First-principles data

Within ωB97X-D3(BJ), the pre-reaction complex of the gas-phase ligand exchange TiH₂F₂ + AlH₃ → TiH₃F + AlH₂F (singlet state) is found to have a relative entropy at 298 K and 1 bar (vs. separated reactants) of -141.5 J/(mol K), a d(Ti–Al) of the additional bond between the reactants of 2.74 Å, a MBO(Ti–Al) for the additional bond between reactants 1 and 2 of 0.45, a d(H–Al) of the additional bond between the reactants of 1.72 Å, a MBO(H–Al) for the additional bond between reactants 1 and 2 of 0.47 and a total Hirshfeld charge of the reactant 1 fragment of -0.04 e.
An O–Zr defect pair (Oᵢ–Zr(La)) in hexagonal lanthanum(III) oxide (space group P-3m1) (charge +2, spin 1/2, about C1 symmetry, nucleus: O with 4 La at 2.36 to 2.45 Å, 3.78 Å from the atom with the most spin) was studied in PBEsol on HSE06 geometries, where its isotropic ¹⁷O hyperfine constant A_iso equals -3.00 MHz, its ¹⁷O anisotropic hfi parameter (A∥ − a)/2 equals -5.02 MHz, its ¹⁷O CQ equals -0.60 MHz and its net unpaired spin inside the atomic Voronoi polyhedron equals 0.032 electrons.
Within DD-r²SCAN, a N–Ti defect pair (Nᵢ–Ti(Si)) in 4H-carborundum (minimum-energy configuration at every charge state) (remark: the spin is unsure; not checked against measurements) is found to have a P_min (q = +1, EF at VBM), lowest principal value of the elastic dipole tensor Pij (P > 0 for expansion) of 13.6 eV, a middle eigenvalue of the elastic dipole tensor, charge state +1, EF at the valence band maximum (positive for lattice expansion) of 15.9 eV and a maximum principal elastic dipole, charge +1, EF − E_VBM = 0 (positive for expansion) of 30.8 eV.
Pt(MeCp)Me3 adsorbed on bare wurtzite ZnO(10-10) (adsorbed as the whole molecule, 0.75 per square nanometre) was studied in rev-vdW-DF2//r²SCAN+rVV10 (remark: not checked against measurements; partly dissociated, with a bond stretched by over 18%), where its binding energy to the surface (negative if bound) equals -1.04 eV.
An In atom (bonded to 5 O; 3.17 Å from the defect) at an O vacancy with one H 2.1 Å away (charge -1; as H on metal; the missing O was bonded to 2 Ga and 1 Zn; the metals nearest to the vacant site are Ga at 1.4 Å, Ga at 1.4 Å, Zn at 2.1 Å, In at 3.1 Å and Zn at 3.1 Å) in amorphous indium gallium zinc oxide with an atomic ratio of In:Ga:Zn = 1:1:2 was studied in HSE06 on r²SCAN geometries (remark: such values missed their lab check, which had only other elements; a learned potential made the glass; metals trap two of the electrons, and in HSE06 such forms are almost never as stable as charge +1; the sign means little, as η is near 1), where its indium-115 quadrupolar coupling C_Q equals -207 MHz.
CH₃O* on Ru(10-15) with C5H5 preadsorbed at 1.8 nm⁻² (simulation cell of 1.69 nm² in the surface plane) was studied in RPBE//rev-vdW-DF2 (remark: the same calculation in rev-vdW-DF2 missed its lab check on clean surfaces), where its ΔE_form with CH₄, H₂O and H₂ gases as the energy reference equals 0.81 eV.
An O atom (in HO2; bonded to H and O) of reacted O2 (turned into HO2 (with H from the slab, on Si)) on α-cristobalite SiO₂(101) (Si-H density 4.9 nm⁻²) (adsorption density 0.61 nm⁻²) was studied in r²SCAN on r²SCAN+rVV10 geometries (remark: other products may be lower; less sure, as electrons probably drifted into a level that the hole pulls down), where its Q_Bader of O (final state, incl. core-hole charge) equals -0.56 e and its adsorbate's uptake of Bader electrons in response to core ionisation (overstates the charge transfer) equals 0.23.
Within HSE06 ΔSCF on r²SCAN+rVV10 geometries, an N atom (in a molecule with no bond to the surface; bonded to 2 C and Si; accepting an H bond from O) of intact adsorbed SiMe3(NEt2) on hydroxylated α-Al₂O₃(0001) surface with 15.3 bridging OH groups per nm² (adsorption density 0.73 nm⁻²) (remark: its lab check passed, but had no case like this) is found to have an EB(N 1s) (adsorbate-free surface E_vac = 0, calibrated to one experimental line) of 402.87 eV.
A Ga atom (bonded to 4 O; to 6 O without the defect; 2.00 Å from the defect) at an O vacancy (charge 0; the missing O was bonded to 3 Ga; nearest metals Ga at 1.4 Å, Ga at 1.7 Å, Ga at 2.0 Å, Ga at 3.3 Å and Ga at 3.7 Å) in amorphous indium gallium zinc oxide with an atomic ratio of In:Ga:Zn = 1:4:1 was studied in DFT (r2SCAN) (remark: such values missed their lab check; a learned potential made the glass; includes a lasting rearrangement of the glass), where its C_Q(⁷¹Ga) equals -12.3 MHz and its quadrupolar asymmetry parameter ηQ equals 0.64.
Within r²SCAN+rVV10, a C atom (in C4HF6; bonded to 2 F and C) of reacted hexafluorobutadiene (turned into C4HF6 (with H from the slab, on Hf and O)) on hydroxylated m-HfO₂(001) slab with 7.6 bridge-bonded OH per nm² of surface (adsorption density 0.95 nm⁻²) (remark: other products may be lower) is found to have a min. C-F bond distance of 1.30 Å, a longest C–F bond of 1.31 Å, a r(C-C) of 1.33 Å and a z coordinate relative to the highest non-hydrogen atom of the slab without adsorbate of 3.5 Å.
A vacancy–S defect pair (VAl–SN) in wurtzite aluminium nitride (space group P6₃mc) (charge -1, spin 1/2, about C1 symmetry, nucleus: Al with 4 N at 1.87 to 1.90 Å, 1.87 Å from the atom with the most spin) was studied in hybrid DFT (HSE06) (remark: the isotropic part lacks core polarization), where its isotropic hyperfine parameter a for ²⁷Al equals -29.3 MHz and its ²⁷Al anisotropic hyperfine constant b (A∥ = a + 2b) equals 1.32 MHz.
Within hybrid DFT (HSE06), H_i in a-In-Ga-Mg-O (In:Ga:Mg = 1:1:1) (remark: a learned potential made the glass; not checked against measurements; only 9 of 18 sites gave a value; a larger cell would probably lower r2SCAN's barrier at some sites) is found to have a standard deviation over sites of the lowest single-hop barrier, charge -1, from H on metal to a hydroxyl of 0.57 eV.
Within PBE0-D3(BJ)//ωB97X-D3(BJ), the protonolysis reaction TaCl₅(g) + CH₃SH(g) → Ta(CH₃S)Cl₄(g) + HCl(g) (remark: the same calculation in ωB97M-V missed its lab check on activation energies; the saddle lies below the separated products) is found to have a ΔH‡(298 K) relative to separated reactants on the singlet surface of 5.5 kJ/mol.
An O atom (bonded to 1 In and 2 Zn at 1.88 to 2.10 Å) in amorphous In-Zn oxide (In:Zn = 1:2) (defect-free, quenched sample 4) was studied in HSE06 on r²SCAN geometries (remark: such values missed their lab check; a learned potential made the glass), where its C_Q(¹⁷O) equals 3.11 MHz.
oxygen-vacancy–hydrogen complex near the interface of an amorphous Al₂O₃ film on amorphous SiO₂ (1.2 Å deep in a-Al₂O₃, measured from interface 2) was studied in hybrid DFT (HSE06) (remark: one site in one model), where its net magnetic moment (spin only) in charge state 0 equals 1 μB, its nearest-neighbor distance of the H atom, to Si, charge state 0 equals 1.474 Å, its Q(H) from IAO analysis, charge state 0 equals -0.16 e and its Hirshfeld spin moment of the Al atom carrying the most spin, charge state 0 equals 0.43 μB.
Within DFT (PBEsol), zinc at the Σ9 (221)[1-10] symmetric tilt grain boundary in fcc rhodium (1 solute atom per 0.87 nm²) (remark: only its sign in r2SCAN was checked against measurements) is found to have a change in ideal work of separation per segregant atom, Rice-Wang thermodynamic model, segregant at its most favourable site on either fracture surface (negative if embrittling) of -0.82 eV.
A C atom (in C4H12N2Ti; bonded to 3 H and N; one of 4 alike) of the adsorbed product of the step Ti(NMe2)3* → Ti(NMe2)2* + NMe2* (earlier: Ti(NMe2)4 dissociates at its bond to NMe2) on pristine Ir(111) (adsorption density 0.98 nm⁻²) was studied in r²SCAN ΔSCF on r²SCAN+rVV10 geometries (remark: not checked against measurements; the product may have lower forms), where its core-level C 1s binding-energy shift (relative to C bonded to 3 H and N in gaseous Ti(NMe2)4, a mean over 8 such atoms, after adding the adsorbate-free surface's work function) equals 0.04 eV, its initial-state part of the C 1s shift (relative to C bonded to 3 H and N in gaseous Ti(NMe2)4, a mean over 8 such atoms, after adding the adsorbate-free surface's work function) equals 2.14 eV and its final-state (screening) part of the C 1s shift (relative to C bonded to 3 H and N in gaseous Ti(NMe2)4, a mean over 8 such atoms, after adding the adsorbate-free surface's work function) equals -2.10 eV.
Within PBEsol ΔSCF on HSE06 geometries, a Si atom (bonded to 4 C at 1.78 to 1.93 Å; 2.3 Å from the defect's centre; 4.4 Å into the 4H-SiC from the interface at the Si face (0001) of 4H-SiC) at a Si vacancy (charge -2; 5.8 Å into the 4H-SiC from the interface at the Si face (0001) of 4H-SiC) in a stack of SiO₂/4H-SiC structure with polar interfaces (remark: atoms' shifts narrowly missed their lab check; one small model of the interface; the frozen core made Si's shifts 12% too large in test molecules) is found to have a Si 2p BE shift vs. the same atom without the defect of 0.01 eV, an initial-state part of the defect-induced Si 2p BE shift (same atom, with vs. without the defect) of 0.13 eV and a ΔEB^final(Si 2p), screening term only, vs. the same atom without the defect of -0.12 eV.
Within hybrid DFT (HSE06), an O–Hf defect pair (Oᵢ–Hf(In)) in monoclinic indium gallium zinc oxide (space group P2/m) (cations ordered, In site, first shell of 6 O with mean distance 2.19 Å, m_tot = 0 μB at q = +1 and 1 μB at q = 0, metastable (not lowest-energy) state at q = +1) (remark: one charge is never the lowest (negative U)) is found to have an ε(0/+1) − Ev of 2.45 eV and a donor ionization energy (0/+1) of 0.57 eV.
the gas-phase dissociative ionization e⁻ + SbCl2(NHtBu) → SbCl2 + NHtBu⁺ (rearranged) + 2 e⁻ was studied in B2GP-PLYP-D3(BJ)//ωB97X-D3(BJ) (remark: not checked against measurements), where its thermodynamic threshold (T = 0 K) equals 7.66 eV.
Within rev-vdW-DF2, IrF₆ on Al/Ir-terminated IrAl(110) with 15.6 preadsorbed Ir atoms per nm² (simulation cell of 1.02 nm² in the surface plane) (remark: this method missed its lab check on clean surfaces; the surface itself rearranges; an adsorbed state may be short-lived; it may split as it lands) is found to have a change in adsorption energy relative to the clean surface (positive = weaker binding) of 1.80 eV.
The etch step (*C)2(*CH)CH + CF3(g) → (*C)2(*CH)C• + CHF3(g) (CF3• taking H) on (2×1)-reconstructed diamond(100), dimer atoms each terminated by one H (periodic slab with a lateral area of 1.01 nm²) was studied in transition-state theory on r²SCAN+rVV10 (remark: this method missed its lab check on barriers; semilocal DFT tends to lower or remove radicals' barriers), where its decadic logarithm of the barrier-crossing frequency per vacant site in s⁻¹ from the gas at 1 Torr and 25 °C equals 3.1, its decadic logarithm of the barrier-crossing frequency per vacant site in s⁻¹ from the gas at 1 Torr and 250 °C equals 2.9, its decadic logarithm of the barrier-crossing frequency per vacant site in s⁻¹ from the gas at 1 Torr and 600 °C equals 3.1, its log10 of the forward rate constant (s⁻¹) at 25 °C, starting from the adsorbed reactant equals 10.8 and its log10 of the forward rate constant (s⁻¹) at 250 °C, starting from the adsorbed reactant equals 11.5.
the transition state for diffusion of H into the ferromagnetic Ni(111) surface (the most weakly bound atom of an adsorbed layer of 10.5 H atoms/nm² (5 per cell), with the others left on the surface, between its most stable site on the surface and that up to 2.15 Å deep) was studied in rev-vdW-DF2, where its h_H above the clean-surface top atomic plane equals -0.06 Å, its H–Ni NN distance equals 1.52 Å, its d_H–H (H atom to closest H) equals 1.97 Å, its shortest distance from this hydrogen atom to another hydrogen atom of the layer equals 1.97 Å, its Bader charge on H equals -0.20 e and its change in slab magnetic moment Δμ equals -2.4 μB.
Within ωB97M-V//ωB97X-D3(BJ), the gas-phase reaction between VOCl₃ and SiH₂Cl₂ yielding the addition product V(SiH₂ClO)Cl₄ is found to have an Eckart κ(T) for the highest transition state at T = 100 °C of 1, an Eckart κ(T) for the highest transition state at T = 200 °C of 1, an Eckart κ(T) for the highest transition state at T = 300 °C of 1 and an Eckart κ(T) for the highest transition state at T = 400 °C of 1.
Within B2GP-PLYP-D3(BJ)//ωB97X-D3(BJ), the gas-phase dissociative electron attachment e⁻ + Nb(O)Et3 → NbEt3⁻ (rearranged) + O (remark: not checked against measurements) is found to have a thermodynamic threshold (T = 0 K) of 7.66 eV.
Within DD-PBE0, the Cl_O defect in a-Ga-Zn-O (Ga/Zn = 5/1) (remark: a learned potential made the glass; not checked against measurements) is found to have a SD of the (+1/-1) CTL over sites of 0.37 eV.
Ga-doped polar orthorhombic ZrO₂ (Pca2₁) with Ga on 6.25% of cation sites and charge-compensating vacancies on 1.56% of O sites ((001) film, +3% biaxial strain, Zr₃₀Ga₂O₆₃ SQS cell, homogeneous polarization switching via Pbcm with O crossing the cation planes) was studied in DFT (PBEsol) (remark: not checked against measurements; the polar phase is strongly distorted), where its ΔEsw (switching barrier) equals 160.0 meV per formula unit, its energy of the switched state relative to the initial state, with the dopant sites unchanged equals 6.5 meV per formula unit and its spontaneous polarization Ps (half the switched charge along c) equals 75.9 μC/cm2.
Within RPBE//rev-vdW-DF2, the dissociation of adsorbed SiBrI₂ into adsorbed SiBrI and adsorbed I on the Si-terminated (021) surface of ZrSi₂ (c < a < b setting) (remark: not checked against measurements) is found to have a ΔrE for separately adsorbed species of -1.06 eV.
Within ωB97M-V/SMD//B3LYP-D4, transition state 2 for oxidative attack of aqueous H₂O₂ on the Ge-Si bond of the SiGe model cluster GeH₂(SiH₃)-SiH₃ (2 further explicit waters, etchant at 1 mol/L, multistep oxidation; at this point: Ge-O forms, Ge-Si breaks, O-O breaks and H transfer) is found to have a Wiberg bond index (WBI) for the Ge-Si bond to the departing group of 0.73, a net atomic charge of the germanium centre from intrinsic atomic orbitals of 0.00 e, an IAO-derived partial atomic charge on the Si being displaced of 0.66 e and a Wiberg bond index (WBI) for the incipient Ge–O bond of 0.15.
Within PBEsol on HSE06 geometries, Sn replacing As (SnAs) in zinc-blende gallium(III) arsenide (space group F-43m) (charge 0, spin 1/2, about C1 symmetry, nucleus: As with 4 Ga at 2.45 to 2.47 Å, 3.99 Å from the atom with the most spin) (remark: probably depends on the cell's size; sensitive to the k-mesh) is found to have a net unpaired spin inside the atomic Voronoi polyhedron of 0.037 electrons.
A P atom (bonded to 1 P at 2.36 Å and 3 In at 2.46 to 2.57 Å; bonded to the added P; 2.2 Å into the InP from the interface) at P on In's site (charge 0; 0.4 Å into the InP from the interface) in a stack of Al₂O₃-covered, indium-terminated InP(001) was studied in PBEsol ΔSCF on HSE06 geometries (remark: atoms' shifts narrowly missed their lab check; one small model of the interface; this charge may be bound only by the small cell), where its P 2p BE shift vs. the same atom without the defect equals 0.08 eV, its initial-state part of the defect-induced P 2p BE shift (same atom, with vs. without the defect) equals 0.03 eV and its ΔEB^final(P 2p), screening term only, vs. the same atom without the defect equals 0.05 eV.
Within r²SCAN+rVV10, the etch step (*Si)2(*SiF)GeF + HF(g) → (*Si)2GeF2 + *SiHF (HF breaking the Ge-Si dimer bond; Ge in place of the reacting Si atom) on Si(100)-(2×1), with one F on each dimer atom (1.18 nm² cell) (remark: this method missed its lab check on barriers) is found to have an intrinsic activation energy (relative to the adsorbed reactant) of 1.73 eV.